amorphous WO₃ (a proxy for native W oxide) versus amorphous HfO₂ at OH surface densities of 4.1 and 6.7 nm⁻² respectively, initial uptake of MoO2Cl2 after the inhibitor acetylacetone (enol) (100 Pa; a layer with a one-molecule gap in each cell wherever it stays), partial pressure of the precursor: 10 Pa by transition-state theory on ωB97M-V//r²SCAN+rVV10 (no better than guessing on published processes) (remark: r2SCAN+rVV10 missed its lab check on sticking probabilities; first steps on ideal surfaces, not a film's selectivity; one patch of a glass that a learned potential made; this approach missed its lab check on selectivity; uptake on HfO2 is rough; uptake on oxidised W is rough) -> log10 of the uptake rate on oxidised W over that on HfO2 (400 °C) -3.3